Calculated properties

Formula  Symmetry  Case  Theory  Remark  Result
HfCoSi  Pnma  W substitutional on Hf (WHf), 1 in every 8 substituted  HSE06 hybrid DFT  doubtful: it includes the strain energy of another functional's geometry  ΔE_sub 1.12 eV
Fe9AlGa2  P-3m1  -  SevenNet-l3i5 (machine-learned potential)  -  aggregate shear-wave velocity VS 2.753 km/s; elastic Debye temperature θD 401.1 K
ordered Sc0.5In0.5N  Pmc21  -  DFT-LDA  -  conduction-band effective mass 0.36 m0
Ge2Bi2S5  P-3m1  ultrathin sheet, 1L nanosheet  mTASK  -  VBM depth below vacuum 5.64 eV
ScPd2In2  P-3m1  neutral Sc-on-In antisite defect (ScIn), 30 atoms per supercell  DFT (PBEsol)  -  electronic density of states near the Fermi level (within about 0.4 eV) 0.396 states/eV per atom
SnSiGe2  Amm2  neutral Sn vacancy (next to 4 Ge), 32-atom cell, from the pure elements  r2SCAN+SOC  doubtful: it includes the strain energy of another functional's geometry  energy of formation 2.50 eV
TiNi8  I4/mmm  -  SOGGA  -  electronic density of states near the Fermi level (within about 0.4 eV) 1.299 states/eV per atom; spin polarization ratio near the Fermi energy -28.04 %; largest single-site spin moment (m_max) 0.303 Bohr magnetons
AgCuAlGaSe4  Pm  -  optB88-vdW  doubtful: it includes the strain energy of another functional's geometry  E_form -0.52 eV atom⁻¹
PbZrO3  Imma  Nb substitutional on Zr (NbZr), 1 in every 6 substituted  GAM  doubtful: it includes the strain energy of another functional's geometry  ΔE_sub 3.00 eV
NiAg2Al5  R3m  -  HSE12  -  electronic density of states near the Fermi level (within about 0.2 eV) 0.314 states/eV per atom
CaMgGe(001) surface  Pnma  4.1 Å thick film  r2SCAN+rVV10  -  surface energy per unit area 0.87 J m⁻²
Cs2AgIrCl6(110) surface  Fm-3m  7.1 Å thick film  r2SCAN meta-GGA  -  surface energy per unit area 0.28 J m⁻²
Sn3Ge3Si  Cm  neutral Ge-on-Si antisite defect (GeSi) (site 1 of 2), 42 atoms per supercell  HSE06 hybrid DFT  -  calculated ε(lowest unoccupied) − ε(highest occupied) 0.083 eV
ordered GaP0.5Sb0.5  I-42d  As substitutional on P (AsP), 1 in every 10 substituted  RS-DDH  -  calculated max. energy gap near EF 1.263 eV; calculated ε(lowest unoccupied) − ε(highest occupied) 1.263 eV
CuAlSSe(010) surface  Cc  3.8 Å thick film  HSE06 hybrid DFT  -  electron affinity (EA) 2.98 eV
HfSnS3Se  P-1  As substitutional on S (AsS) (site 1 of 3), 1 in every 12 substituted  HSE06+D3(BJ)  doubtful: it includes the strain energy of another functional's geometry  ΔE_sub 2.42 eV
Pd3S4  Fd-3m  Se substituting for S, 1 in 32  DFT (PBEsol)  -  ΔE_sub 0.14 eV
Heusler FeCo2Ge  -  Sn substitutional on Co (SnCo), 1 in every 16 substituted  optB88-vdW  -  electronic density of states near the Fermi level (within about 0.4 eV) 1.150 states/eV per atom; spin polarization ratio near the Fermi energy -65.21 %; total spin moment per cell 41.24 Bohr magnetons; largest single-site spin moment (m_max) 2.778 Bohr magnetons
Nb2Te3(010) surface  P21/m  5.4 Å thick film  r2SCAN meta-GGA  -  calculated lowest direct bandgap 0.486 eV
Ti2Mo3  C2/m  (100) surface, 6.3 Å film  WC  -  electronic density of states near the Fermi level (within about 0.2 eV) 1.298 states/eV per atom
YNpSb2  P4/mmm  -  r2SCAN meta-GGA  doubtful; without LO-TO splitting  highest optical phonon frequency at Γ 157 1/cm
HfCo2P2  P-3m1  neutral vacancy on the Hf sublattice (VHf), vs. pure elements, 30 atoms/cell  HSE06 hybrid DFT  doubtful: it includes the strain energy of another functional's geometry  energy of formation 3.89 eV
Zr3GeO8  I-42m  Te substitutional on Zr (TeZr) (8-fold site), 1 in every 6 substituted  DFT (PBEsol)  doubtful: this method may have relaxed the cell to another structure than the given one  calculated max. energy gap near EF 3.023 eV; calculated ε(lowest unoccupied) − ε(highest occupied) 3.023 eV
Mg5In  Amm2  -  HSE06 hybrid DFT  doubtful: it includes the strain energy of another functional's geometry  E_form -0.04 eV atom⁻¹